Computed values

[DFT-LDA] Cd1 Pb1 Te2 in R3̄m, (112̄0) face, thickness t = 8.8 Å (remark: doubtful: it includes the strain energy of another functional's geometry): surface energy γ = 0.37 J m⁻²
[PBE0] Al1 As1 In2 Sb2 in P3m1, neutral missing Sb atom (next to 4 In), 24-atom host supercell (remark: doubtful): total magnetization of the cell = 0.500 Bohr magnetons, maximum atom-resolved spin moment = 0.052 Bohr magnetons